Calculated properties

formula; space group; theory; result
orthorhombic C₄H₄N₂; No. 33; HSE06 hybrid DFT; "theoretical least direct gap 4.92 eV; theoretical band gap with spin-orbit coupling 4.76 eV"
K2ReBr5Cl; I4mm; r²SCAN+rVV10; formation energy -1.2 eV per atom